YScRhIr (F4̄3m) was studied in DFT (r2SCAN), where its N(E_F) including spin-orbit coupling equals 0.29 per eV per atom and its E_coh with spin-orbit coupling equals 5.87 eV per atom.
Within DFT (r2SCAN), K₃Tl₃CdF₈ (R3̄m) is found to have an energy above the convex hull of 32 meV atom⁻¹, a cohesive energy of the solid of 3.53 eV per atom, a ρ of 5.29 g/cc and a formation energy with SOC of -2.366 eV per atom.
RbCuPS₄ (I4/mcm) was studied in r²SCAN+rVV10, where its average Bader charge of Rb equals 0.84 e, its average Bader charge of Cu equals 0.72 e, its average Bader charge of P equals 1.57 e and its average Bader charge of S equals -0.78 e.
Within DFT (r2SCAN), BiZnF6 (R-3) is found to have an ε″ (interband, 3 eV) of 1.1 and an ε″ (interband, 5 eV) of 0.20.
Within DFT (r2SCAN), Cu₂ZrTeSeS (C2/m) is found to have an energy above the convex hull of 64 meV atom⁻¹, a cohesive energy of the solid of 4.36 eV per atom, a ρ of 5.76 g/cc and a formation energy with SOC of -0.815 eV per atom.
SrGaSn3 (C2/m) was studied in DFT (r2SCAN), where its average Bader charge of Sr equals 1.37 e, its average Bader charge of Ga equals -0.23 e and its average Bader charge of Sn equals -0.38 e.
Sc2MgAu (P4/mmm) was studied in DFT (r2SCAN) (remark: metallic, and in good metals electrons carry most of the heat), where its ratio of bulk to shear moduli (K/G) equals 1.55, its longitudinal elastic wave velocity (v_l) equals 4.89 km s⁻¹, its transverse elastic wave velocity v_t equals 2.88 km s⁻¹, its v_m equals 3.19 km s⁻¹, its Debye temperature (Θ_D) equals 348 K and its minimum lattice thermal conductivity equals 0.80 W/m·K.
Within DFT (r2SCAN), ScMgZn (P63/mmc) is found to have an optical reflectivity R at 450 nm of 52 %, an optical reflectivity R at 550 nm of 48 %, an optical reflectivity R at 633 nm of 51 % and an optical reflectivity R at 650 nm of 51 %.
Pd12Ag3Au (P4/mmm) was studied in DFT (r2SCAN), where its E_f equals 0.0 eV per atom.
Within r²SCAN shifted to the HSE06 gap, Tl₂AmP₄O₁₂ (I4̄) is found to have a calculated energy difference ΔE (absorption onset minus band gap) of 0.11 eV, an energy at which direct absorption first reaches 10 per micrometre of 6.35 eV, an absorption coefficient at 589 nm from direct transitions of 1.5 per μm and an ideal PCE at 0.5 μm absorber thickness (direct transitions only) of 28.7 %.
BaPdSi₂ (Cmcm) was studied in DFT (r2SCAN), where its wavelength of the dip in reflectivity equals 460 nm and its reflectance at the local minimum of the reflection spectrum equals 34 %.
Within r²SCAN+rVV10, Rb₂NbI₂Cl₄ (Fmmm) is found to have a mean Bader atomic volume of rubidium of 29.3 Å³, a mean Bader atomic volume of niobium of 13.0 Å³, a mean Bader atomic volume of iodine of 45.9 Å³ and a mean Bader atomic volume of chlorine of 32.6 Å³.
Fe₃RhSb₈ (P2/m) was studied in DFT (r2SCAN), where its E_f equals -0.1 eV per atom.
Within DFT (r2SCAN), PdPtBi₂ (P3̄m1) is found to have an ε′(633 nm) of -14 and an imaginary part of the relative permittivity at 633 nm of 17.
HfSb (P6₃/mmc) was studied in DFT (r2SCAN), where its ε″ (interband, 0.5 eV) equals 33, its ε″ (interband, 0.75 eV) equals 28, its ε″ (interband, 1 eV) equals 22, its ε″ (interband, 1.25 eV) equals 20, its ε″ (interband, 1.5 eV) equals 16 and its ε″ (interband, 2 eV) equals 12.
CaV₂O₆ (P3̄1m) was studied in DFT (r2SCAN), where its average Bader charge of Ca equals 1.68 e, its average Bader charge of V equals 2.38 e and its average Bader charge of O equals -1.07 e.
BaAg4Te3 (P4/mmm) was studied in r²SCAN+rVV10, where its bulk modulus B equals 49 GPa.
Cu₂CdSnSe₂S₂ (C2) was studied in r²SCAN + spin-orbit coupling, where its r2SCAN E_g w/ SOC equals 0.12 eV.
Within DFT (r2SCAN), Sc₅CuIn₃ (P6₃/mcm) is found to have an electric field gradient (EFG) V_zz at copper nuclei of -1.56 ×10²¹ V/m², a copper electric field gradient (EFG) asymmetry parameter of 0.00, a magnitude of the Cu quadrupole coupling constant of 8.30 MHz, a highest zero-field quadrupole resonance frequency of the Cu nuclei of 4.15 MHz, an electric field gradient (EFG) V_zz at indium nuclei of -11.1 ×10²¹ V/m² and an indium electric field gradient (EFG) asymmetry parameter of 0.91.
Ti2FeRh (P4/mmm) was studied in DFT (r2SCAN), where its electric field gradient (EFG) V_zz at rhodium nuclei equals 4.80 ×10²¹ V/m² and its rhodium electric field gradient (EFG) asymmetry parameter equals 0.00.
Within r²SCAN+rVV10 shifted to the HSE06 gap, PtSn(NH₃)₄Cl₆ (Cmce) is found to have an index of refraction for a-polarized light (589 nm) of 1.77, a n_b(589 nm) of 1.78 and a refractive index n in the crystallographic c direction at λ = 589 nm of 1.77.
Within DFT (r2SCAN), Ag₅ZnAl₂ (Pbam) is found to have a ρλ along the worst axis of 14.4 ×10⁻¹⁶ Ω m².
Within DFT (r2SCAN), V₂W₃Mo₂ (C2/m) is found to have an optical reflectivity R at 450 nm of 56 %, an optical reflectivity R at 550 nm of 56 %, an optical reflectivity R at 633 nm of 58 % and an optical reflectivity R at 650 nm of 59 %.
Within DFT (r2SCAN), Pd₄BiSe (Imma) is found to have a N(E_F) including spin-orbit coupling of 0.39 per eV per atom.
Within DFT (r2SCAN), SrY2Ir2 (I4/mmm) is found to have a CIE L* of 74, a redness (a*) of 1, a b* of 7 and a CIELAB chroma C* of 7.
Within DFT (r2SCAN), Ta2NbIr3 (Imma) is found to have an ε″ (interband, 3 eV) of 26 and an ε″ (interband, 5 eV) of 16.
Within DFT (r2SCAN), Th2MgRuTl (P21/m) is found to have an absorption cross section per particle volume (C_abs/V) for a small sphere immersed in water, 400 to 700 nm of 14 μm²/μm³ and an absorption cross section per particle volume (C_abs/V) for a small sphere immersed in water, 700 to 1350 nm of 4.1 μm²/μm³.
Within DFT (r2SCAN), NaIn3S5 (Pbam) is found to have a shear elastic modulus of 27.6 GPa, a Young's modulus E of 71.3 GPa, a Poisson ratio (ν) of 0.29, a ρ of 4.52 g/cc, a bulk modulus of 57.1 GPa and an elastic anisotropy (universal index) of 0.23.
Within r²SCAN shifted to the HSE06 gap, K₃PdHS₂O₆Cl₂ (Cmc2₁) is found to have an energy at which direct absorption first reaches 1 per micrometre of 3.81 eV, a calculated energy difference ΔE (absorption onset minus band gap) of 0.14 eV, an energy at which direct absorption first reaches 10 per micrometre of 3.95 eV, an absorption coefficient at 589 nm from direct transitions of 0.00 per μm and an ideal PCE at 0.5 μm absorber thickness (direct transitions only) of 0.3 %.
C11H21NO7 (P21) was studied in r²SCAN + spin-orbit coupling, where its valence-band spin-splitting energy equals 0.00 meV and its spin splitting Δ_CB equals 1 meV.
DyHoCF₂ (P3m1) was studied in DFT (r2SCAN), where its conduction-band effective mass equals 0.54 m₀.
SrCo₂Ga (R3̄m) was studied in DFT (r2SCAN), where its hyperbolic bandwidth equals 0.64 eV and its absorptive part ε_2 of the interband dielectric function averaged from 800 to 2500 nm equals 14.